crystal	case	functional	remark	closest-approach distance at 1 eV [Å]	closest-approach distance at 3 eV [Å]	closest-approach distance at 10 eV [Å]	closest-approach distance at 30 eV [Å]	closest-approach distance at 100 eV [Å]	closest-approach distance at 300 eV [Å]
neutral N atom interacting with a neutral Sn atom in vacuum	lowest electronic state found, head-on collision, by centre-of-mass energy	scalar-relativistic ωB97M-V	not checked against measurements	1.511	1.448	1.316	1.133	0.881	0.658
neutral N atom interacting with a neutral Mn atom in vacuum	lowest electronic state found, head-on collision, by centre-of-mass energy	scalar-relativistic PBE0	not checked against measurements	1.258	1.190	1.062	0.900	0.708	0.538